DFT results

DFT (PBEsol) run on collapsed tetragonal Ca122 finished: density of states within about 0.4 eV of the Fermi energy = 0.624 states/eV per atom